{"compound": "triclinic Sn4Ge10SiC", "space_group": "P1, no. 1", "system": "-2.25% (001) biaxial strain, out-of-plane dimension fixed", "method": "PBEsol", "calculated band gap E_g [eV]": 0.00}
{"compound": "triclinic sodium manganese dioxide (NaMnO2)", "space_group": "P-1, no. 2", "method": "HSE06", "calculated band gap E_g [eV]": 3.71}
{"compound": "monoclinic lanthanum zirconate (La2Zr2O7)", "space_group": "C2/m, no. 12", "method": "MN12-SX", "calculated band gap E_g [eV]": 5.07}
{"compound": "Ga2SSe2", "space_group": "C2/m", "system": "on the lattice of Sc2SSe2", "method": "GW (G0W0 from r2SCAN)", "calculated band gap E_g [eV]": 1.14}